Calculated properties

Formula	Space group	Theory	Remark	Formation energy referenced to the Pm phases of HfZrSi$_{2}$O$_{8}$ and HfZrGe$_{2}$O$_{8}$ [meV/atom]
ordered Hf$_{0.5}$Zr$_{0.5}$Si$_{0.5}$Ge$_{0.5}$O$_{4}$	Pm	DFT (PBEsol)	doubtful: it includes the strain energy of another functional's geometry	15.56